According to HSE06+D3, ZrSn2S2Se4 (Cm) (at 2 GPa) has a calculated Eg^dir of 1.429 eV.
At the GW (G0W0 from r²SCAN) level, CH₄N₂Se (P4/nmm) shows a calculated Eg^dir of 6.466 eV.